DFT results

* Nb2Mn3Pt (space group R-3m), Ag substituting for Pt, 1 in 4: HSE06 (remark: doubtful: the cell isn't fully relaxed) substitution energy 2.78 eV
* Ba2Pt5Ga4 (space group Fmmm), Ga-site Cd, 1 out of 12: PBEsol substitution energy 0.85 eV
* pyrite-type PbO2 (space group Pa-3), Co substituting for Pb, 1 in 8: r2SCAN+rVV10 (remark: doubtful: the run may have ended in a false, metastable or unconverged electronic or spin state) substitution energy 1.52 eV
* Zr2IrNi3Si4 (space group P-4m2), Zr-site Ta, 1 out of 8: PBEsol substitution energy 1.92 eV
* FeSi-type ruthenium monosilicide, Ru-site Tc, 1 out of 16: r2SCAN+D3(BJ) substitution energy 0.36 eV
* BiSb5Se2Te7 (space group P3m1), Se-site As (3-fold site), 1 out of 6: SCAN (remark: doubtful: it includes the strain energy of another functional's geometry) substitution energy 0.89 eV
* AuPSe4 (space group P-1), P-site Ge, 1 out of 6: PET-OMat-S+D3(BJ) (machine-learned potential) substitution energy -0.16 eV
* MoIrSi (space group Pnma), Si-site Al, 1 out of 8: LDA (remark: doubtful: it includes the strain energy of another functional's geometry) substitution energy 0.99 eV
* potassium bisulfide (KHS) (space group Cmcm), S-site P, 1 out of 8: HSE06 substitution energy 2.69 eV
* Ti2Pt2SSe7 (space group P3m1), Se-site Te (site 6 of 7), 1 out of 21: rev-vdW-DF2 (remark: doubtful: it includes the strain energy of another functional's geometry) substitution energy 0.63 eV
* ZrRuRhGa (space group F-43m), Zr-site Hf, 1 out of 8: MACE-MPA-0 (machine-learned potential) substitution energy -0.31 eV
* 1T-titanium disulphide, Ti-site Cd, 1 out of 9: PET-OMat-S+D3(BJ) (machine-learned potential) substitution energy 4.70 eV
* epsilon-indium sulphide, In-site Cu, 1 out of 12: PBEsol substitution energy 2.44 eV
* Rb2PbZnF6 (space group Fm-3m), F-site Br, 1 out of 24: SevenNet-0+D3(BJ) (machine-learned potential) substitution energy 2.45 eV
* Rb2ZnAsH (space group P21/m), Zn-site Ga, 1 out of 6: MS-PBEl (remark: doubtful: it includes the strain energy of another functional's geometry) substitution energy 0.51 eV
* CsPO2H2 (space group Pnma), Sb substituting for P, 1 in 8: PBEsol substitution energy 4.11 eV